compound, system, theory, remark, result
Ta segregant at the Σ11 (113)[1-10] STGB in fcc Rh, area per solute atom of 0.84 nm², r2SCAN meta-GGA, this method missed its lab check, "ΔE_seg for the most stable segregation site, bulk Rh substitutional reference (negative = attractive) -0.02 eV"
wurtzite ZnO with Li on 25% of the cation sites and In on 25% of the cation sites, "stress-free, one quasi-random Zn24Li12In12O48 cell", r2SCAN meta-GGA, not checked against measurements, "longitudinal bulk acoustic wave velocity along the c axis, open circuit 4.94 km s⁻¹"
electron-attachment-induced cleavage of vapor-phase RhOF2 into neutral RhF2 and the atomic oxygen anion, -, B2GP-PLYP-D3(BJ)//ωB97X-D3(BJ), not checked against measurements, 0 K thermochemical limit for the reaction 2.09 eV
monoclinic-phase (001) HfO2 on top of a-SiO2, Si atom (bonded to 2 O at 1.62 to 1.76 Å with an angle of 102°; 3.4 Å from the defect's centre; 2.4 Å into the amorphous SiO2 from the interface) at interstitial Hf (charge 0; 1.1 Å into the amorphous SiO2 from the interface) in a stack, PBEsol ΔSCF on HSE06 geometries, atoms' shifts narrowly missed their lab check; one small model of the interface; includes a wider rearrangement of the stack; atoms move off their sites; a final state kept from drawing electrons into an empty level; the frozen core made Si's shifts 12% too large in test molecules, "change in the same atom's Si 2p binding energy on introducing the defect -1.15 eV; initial-state part of the defect-induced Si 2p BE shift (same atom, with vs. without the defect) -1.22 eV; final-state component of the Si 2p CLS vs. the same atom in the defect-free cell 0.07 eV"